r2SCAN on HSE06 geometries gives H in an interstitial position adjacent to a W dopant on a Hf site in monoclinic HfO2 (q = 0, S = 1/2, approximately C1 symmetry) a total spin population on the H atoms of 0.00 electrons, a total spin population on the Hf atoms of 0.04 electrons, a total spin population on the O atoms of 0.20 electrons and a total spin population on the W atoms of 0.76 electrons.
r2SCAN on HSE06 geometries gives H in an interstitial position adjacent to a Si dopant on an In site in zinc blende InP in F-43m, #216 (q = +1, S = 1/2, approximately C_3v symmetry) (remark: this charge is never the stable one) a total spin population on the H atoms of 0.15 electrons, a total spin population on the In atoms of 0.09 electrons, a total spin population on the P atoms of 0.51 electrons and a total spin population on the Si atoms of 0.25 electrons.
PBEsol on HSE06 geometries gives H in an interstitial position adjacent to an Y dopant on a Hf site in hafnon (HfSiO4) (q = +1, S = 1/2, approximately C1 symmetry) a total spin population on the H atoms of 0.00 electrons, a total spin population on the Hf atoms of -0.02 electrons, a total spin population on the O atoms of 1.03 electrons, a total spin population on the Si atoms of -0.01 electrons and a total spin population on the Y atoms of 0.00 electrons.
PBEsol on HSE06 geometries gives a vacancy of O next to interstitial H in ZrSiO4 in I41/amd (charge 0, spin 1/2, about Cs symmetry) (remark: this charge is never the stable one) a total spin population on the H atoms of 0.14 electrons, a total spin population on the O atoms of 0.19 electrons, a total spin population on the Si atoms of 0.06 electrons and a total spin population on the Zr atoms of 0.61 electrons.